r2SCAN run on orthorhombic Ba₂Eu₂ZnPtO₈ [#62] finished: Vzz(Zn) = 3.74 ×10²¹ V/m², asymmetry parameter of the electric field gradient at Zn = 0.22, magnitude of CQ(Zn) = 11.0 MHz, highest Zn NQR frequency = 3.28 MHz
r2SCAN with spin–orbit coupling run on monoclinic BeGaF₅ [#15] finished: hole-band spin splitting = 0.00 meV, linear-in-k valence-band spin-splitting parameter = 0.00 eV Å, spin splitting ΔCB = 0.00 meV, conduction-band spin-splitting coefficient α = 0.00 eV Å
r2SCAN shifted to the HSE06 gap with spin–orbit coupling run on Cs2RbTlI4 [P2/m] finished: refractive index at 36° from [001] at a wavelength of 589 nm = 1.91, principal refractive index at 589 nm (17° from a) = 1.92, refractive index at 589 nm for light polarized along b = 1.93
r2SCAN run on rhombohedral Ga₂AlSn [#166] finished: lightness in the CIE L*a*b* color space = 94, color coordinate a* = 0.00, CIE b* = 0.00, CIE 1976 a,b chroma = 0.00
r2SCAN run on triclinic Na₂CuSi₄O₁₀ [#2] finished: E_form = -2.6 eV atom⁻¹
r2SCAN run on CaBiRh2O6 [R3] finished: Pugh ratio (K/G) = 2.43, compressional wave velocity = 5.57 km/s, shear wave velocity = 2.87 km/s, average sound speed v_avg = 3.21 km/s, Debye temperature = 419 K, minimum lattice thermal conductivity = 1.2 W/mK
r2SCAN run on hexagonal BaAl(BO₃)F₂ [#176] finished: second-order elastic constant C11 = 166 GPa, second-order elastic constant C12 = 77.7 GPa, second-order elastic constant C13 = 40.9 GPa, second-order elastic constant C33 = 98.2 GPa, second-order elastic constant C44 = 44.1 GPa
r2SCAN run on cubic ScTaRh₆ [#225] finished: interband contribution to ε2 at 3 eV = 25, interband contribution to ε2 at 5 eV = 9.7
r2SCAN run on monoclinic La₃ONSe₂ [#12] finished: Pugh ratio (K/G) = 1.86, compressional wave velocity = 3.81 km/s, shear wave velocity = 2.13 km/s, average sound speed v_avg = 2.38 km/s, Debye temperature = 244 K, minimum lattice thermal conductivity = 0.54 W/mK
r2SCAN+U run on tetragonal MnSnO₄ [#119] finished: second-order elastic constant C11 = 342 GPa, second-order elastic constant C12 = 79.6 GPa, second-order elastic constant C13 = 113 GPa, second-order elastic constant C33 = 249 GPa, second-order elastic constant C44 = 39.4 GPa, second-order elastic constant C66 = 48.6 GPa
r2SCAN run on monoclinic FeNb₄C₂S₄ [#10] finished: (ρλ)_max (worst transport axis) = 109 ×10⁻¹⁶ Ω m²
r2SCAN run on Na2PaMoO6 [C2/m] finished: largest sphere-integrated spin magnetisation = 0.46 μB
r2SCAN run on La2Cu2SnSi [P-6m2] finished: Vzz(La) = -2.19 ×10²¹ V/m², asymmetry parameter of the electric field gradient at La = 0.00, magnitude of CQ(La) = 10.9 MHz, highest La NQR frequency = 2.33 MHz, Vzz(Sn) = -0.91 ×10²¹ V/m², asymmetry parameter of the electric field gradient at Sn = 0.00
r2SCAN run on hexagonal ErZnGa [#194] finished: lightness in the CIE L*a*b* color space = 75, color coordinate a* = 6, CIE b* = 11, CIE 1976 a,b chroma = 13
r2SCAN run on VAuGa [C2/m] finished: Bader partial charge averaged over V sites = 0.82 e, Bader partial charge averaged over Au sites = -1.01 e, Bader partial charge averaged over Ga sites = 0.19 e
HSE06 run on rhombohedral Sb₄Te₂Se [#166] finished: bandgap calculated with spin–orbit coupling (SOC) = 0.00 eV